{"formula": "Ni4Pd4Rh", "case": "(100) film, thickness ≈ 8 Å, indices referred to the ordered cell, Pt substituted for the outermost Ni", "xc": "r2SCAN", "remark": "doubtful", "work function φ [eV]": 5.04}
{"formula": "Cu2Ba3O5", "sg": "#71", "xc": "PBEsol", "E_f [eV atom⁻¹]": -1.89}